Calculated properties

DFT-r2SCAN predicts that strontium indium phosphide (Sr$_{3}$In$_{2}$P$_{4}$) (space group Pnnm, no. 58) has a formation energy per atom of -1.02 eV/atom.
DFT-r2SCAN predicts that intermetallic Dy$_{2}$PdGa$_{3}$ (space group Cm, no. 8) has a formation energy per atom of -0.85 eV/atom.
DFT-r2SCAN predicts that protactinium cobalt boride (Pa$_{2}$Co$_{6}$B) (space group Fm$\bar{3}$m, no. 225) has a formation energy per atom of -0.26 eV/atom.
DFT-r2SCAN gives AlTa$_{3}$C$_{2}$ MAX phase a formation energy per atom of -0.65 eV/atom.
DFT-r2SCAN predicts that silver platinum fluoride (AgPtF$_{6}$) (space group P$\bar{1}$, no. 2) has a formation energy per atom of -1.48 eV/atom.
DFT-r2SCAN predicts that Cs$_{3}$SCl (space group Pnma, no. 62) has a formation energy per atom of -1.61 eV/atom.
DFT-r2SCAN gives scandium zirconium nitride (ScZr$_{2}$N$_{3}$) (space group C2/m, no. 12) a formation energy per atom of -2.05 eV/atom.
DFT-r2SCAN predicts that La$_{3}$SbN$_{2}$ (space group Pmmn, no. 59) has a formation energy per atom of -1.55 eV/atom.
DFT-r2SCAN gives strontium chloride (SrCl$_{4}$) (space group P$\bar{1}$, no. 2) a formation energy per atom of -1.70 eV/atom.
DFT-r2SCAN gives RuP (space group P21/c) a formation energy per atom of -0.63 eV/atom.
DFT-r2SCAN gives ThBN (space group Cmcm, no. 63) a formation energy per atom of -1.34 eV/atom.
DFT-PBEsol gives strontium gold arsenide (Sr$_{2}$Au$_{3}$As) (space group Fmmm, no. 69) a formation energy per atom of -0.77 eV/atom.
DFT-r2SCAN gives intermetallic ScRe$_{2}$ (space group P6$_{3}$/mmc, no. 194) a formation energy per atom of -0.38 eV/atom.
DFT-r2SCAN gives hafnium titanium boride (HfTiB$_{4}$) (space group P6/mmm, no. 191) a formation energy per atom of -1.08 eV/atom.
HSEsol predicts that AlZnPSe (space group R3m, no. 160) has a formation energy per atom of -0.77 eV/atom.
DFT-r2SCAN gives intermetallic TiNi$_{7}$ (space group P4/mmm, no. 123) a formation energy per atom of -0.18 eV/atom.